Calculated properties

DFT-PBEsol run on Ga2InNSb2 (Cm) finished: mean density of states in a window of roughly ±0.2 eV centred on EF = 0.163 states/eV per atom, Voigt–Reuss–Hill shear modulus = 28.56 GPa, Hill Young's modulus EH = 74.62 GPa, VRH Poisson's ratio = 0.306, longitudinal wave speed cL in a polycrystal = 4.077 km/s, transverse sound velocity vt of the polycrystalline aggregate = 2.154 km/s
DFT-HSE06 run on C15 Pt2La (Fd-3m) finished: lowest optical phonon frequency at Γ (imaginary shown as negative) = 55.53 cm-1